Calculated properties

Nb3WO8 (Cmmm), +1% biaxial strain in the (010) plane
functional: r2SCAN
calculated E_g: 0.00 eV